Calculated properties

According to r²SCAN on r²SCAN+rVV10 geometries, a surface O atom (bonded to H and Si, and to Hf of the adsorbate; 0.2 Å below the adsorbate-free surface's top heavy atom) beside intact adsorbed HfI4 on dehydrated amorphous SiO₂ with strained, exposed Si sites and 1.4 free OH/nm² (at a coverage of 0.69/nm²) (remark: one small patch, and a learned potential made the glass; the surface is metastable, as it has a lower form; at best metastable, as a reacted form is lower) has an O Bader charge (ground state) of -1.48 e and a net Bader charge of the core-ionized oxygen atom, core-hole charge included of -1.12 e.

According to r²SCAN, Cu on Hf's site in monoclinic HfO2 (P21/c) (charge -3) has a partial charge q from Bader analysis of one O atom 2.0 Å away from the defect center, the lower in signed value of 2 types there of -1.32 e, an O Bader charge averaged over 2 atoms of the type with the higher signed value among 2 types 2.0 Å from the defect center of -1.25 e, a Bader effective charge of an individual O atom at a distance of 2.5 Å from the defect center of -1.33 e, a Bader effective charge of an individual O atom at a distance of 2.8 Å from the defect center of -1.24 e, a Bader effective charge of an individual O atom at a distance of 2.9 Å from the defect center of -1.30 e and a Bader effective charge of an individual Hf atom at a distance of 3.0 Å from the defect center of 2.63 e.